DFT results

- aqueous cleavage of the Si-O bond of Si(OH)2-O in the ring Si(OH)2O(Si(OH)2O)2 (a cluster model of strained SiO2) by OH⁻, 3 added explicit waters, c(etchant) = 1 mol/L, along the associative path: PBE0-D3(BJ)/SMD//B3LYP-D4 (remark: this method missed its lab check) Gibbs energy change ΔG for forming the prereaction complex from the separated reactants at 25 °C -42.1 kJ mol⁻¹, G_rel of the 1st TS (Si–O formation with 2-fold H transfer, 25 °C, separated reactants as reference) 16.7 kJ mol⁻¹, G(adduct intermediate) − G(separated reactants) at 25 °C -13.1 kJ mol⁻¹, G(TS2) − G(separated reactants) for the Si–O bond-breaking step at 25 °C 14.1 kJ mol⁻¹, product-complex free energy at 25 °C, referenced to the free reactants -32.4 kJ mol⁻¹